* hydroxylated rutile SnO₂(110) with 4.7 terminal OH and 4.7 bridging OH per nm², reaction O-H* + InEt3 → O-InEt2* + C2H6 (first ligand exchange), 1.29 nm² surface cell: RPBE//r2SCAN+rVV10 (remark: r2SCAN+rVV10 missed its lab check on barriers; a lower path may exist; charge probably enters the slab's conduction band, so it's sensitive to the k-mesh and method; other bonds change too; sensitive to the slab's thickness) energy barrier measured from the adsorbed state 0.58 eV, maximum uphill energy along the full pathway through desorption, from any state to any later one 0.92 eV